DFT results

At the r2SCAN+rVV10 level, monoclinic Rb3PaSn2S6 (#12) shows a modulus of rigidity of 20.6 GPa, a modulus of elasticity of 53.0 GPa, a Poisson's ratio of 0.29, a crystallographic density D_x of 4.48 g/cc, a bulk modulus (K) of 41.5 GPa and an A^U of 1.4.

According to r²SCAN, Zr3NbIn2 (Cmmm) has a modulus of rigidity of 38.3 GPa, a modulus of elasticity of 103 GPa, a Poisson's ratio of 0.34, a crystallographic density D_x of 7.66 g/cc, a bulk modulus (K) of 110 GPa and an A^U of 2.6.

According to r²SCAN, tetragonal Ti2Pd9Bi (#123) has a modulus of rigidity of 62.1 GPa, a modulus of elasticity of 166 GPa, a Poisson's ratio of 0.34, a crystallographic density D_x of 11.2 g/cc, a bulk modulus (K) of 170 GPa and an A^U of 0.28.

At the r2SCAN+rVV10 level, monoclinic Cs2Y2PuS6 (#12) shows a modulus of rigidity of 20.7 GPa, a modulus of elasticity of 52.4 GPa, a Poisson's ratio of 0.27, a crystallographic density D_x of 4.29 g/cc, a bulk modulus (K) of 36.9 GPa and an A^U of 0.89.

At the r²SCAN level, tetragonal Sr2AgAl7 (#115) shows a modulus of rigidity of 36.6 GPa, a modulus of elasticity of 91.3 GPa, a Poisson's ratio of 0.25, a crystallographic density D_x of 3.56 g/cc, a bulk modulus (K) of 59.9 GPa and an A^U of 0.08.

According to r²SCAN, trigonal SrMgAg2In2 (#164) has a modulus of rigidity of 23.4 GPa, a modulus of elasticity of 60.6 GPa, a Poisson's ratio of 0.30, a crystallographic density D_x of 6.18 g/cc, a bulk modulus (K) of 47.1 GPa and an A^U of 0.71.

According to r²SCAN, monoclinic K2Mg2TeO6 (#12) has a modulus of rigidity of 47.0 GPa, a modulus of elasticity of 118 GPa, a Poisson's ratio of 0.26, a crystallographic density D_x of 3.83 g/cc, a bulk modulus (K) of 79.6 GPa and an A^U of 1.4.

According to r²SCAN, orthorhombic TiMoB3 (#63) has a modulus of rigidity of 237 GPa, a modulus of elasticity of 560 GPa, a Poisson's ratio of 0.18, a crystallographic density D_x of 6.36 g/cc, a bulk modulus (K) of 290 GPa and an A^U of 0.13.